[r2SCAN meta-GGA] RhGeTe (#61): per-atom electron population of the occupied Te(5s) states = 1.7, occupied Te 5s band centre relative to the VBM = -11.53 eV, per-atom electron population of the occupied Te(5p) states = 4.0, occupied Te 5p band centre relative to the VBM = -3.28 eV
[r2SCAN+U+rVV10] CoCs2Br4Cl2 (#71): per-atom electron population of the occupied Cs(5p) states = 6.0, centre of gravity of the occupied Cs 5p states with respect to the Fermi energy = -6.41 eV, per-atom electron population of the occupied Co(3d) states = 7.2, centre of gravity of the occupied Co 3d states with respect to the Fermi energy = -3.67 eV, per-atom electron population of the occupied Br(4p) states = 5.4, centre of gravity of the occupied Br 4p states with respect to the Fermi energy = -1.50 eV
[r2SCAN+rVV10] PtPr3I3 (#214): per-atom electron population of the occupied Pr(5d) states = 2.2, centre of gravity of the occupied Pr 5d states with respect to the Fermi energy = -2.60 eV, per-atom electron population of the occupied Pt(5d) states = 8.8, centre of gravity of the occupied Pt 5d states with respect to the Fermi energy = -3.74 eV, per-atom electron population of the occupied I(5p) states = 5.3, centre of gravity of the occupied I 5p states with respect to the Fermi energy = -4.52 eV
[r2SCAN+rVV10] Bi5Ba8Te (#82): per-atom electron population of the occupied Te(5s) states = 1.9, centre of gravity of the occupied Te 5s states with respect to the Fermi energy = -10.49 eV, per-atom electron population of the occupied Te(5p) states = 5.4, centre of gravity of the occupied Te 5p states with respect to the Fermi energy = -2.28 eV